According to PBEsol ΔSCF on r2SCAN+rVV10 geometries, a C atom (in C4H13N2Zr; bonded to 3 H and N; C-N 1.44 Å) of the adsorbed product of the step O-Zr(NMe2)3* → O-ZrH(NMe2)2* + MeN=CH2 (earlier: Zr(NMe2)4 binds at O-H and loses NMe2 as HNMe2) on α-cristobalite SiO2 (101) with silanol number αOH = 4.9 nm⁻² (single silanols) (0.61 nm⁻² coverage) (remark: not checked against measurements; the product may have lower forms) has a C 1s core-electron binding energy shift (ΔCEBE) from C attached to 3 H and one N in gaseous Zr(N(CH3)2)4 of 0.45 eV.